Calculated properties

Compound  Space group  Functional  Mixing enthalpy with respect to C2/m Al₂O₃ and C2/m Ga₂O₃ [meV/atom]
AlGa₃O₆  No. 8  revPBE+D3  -1.862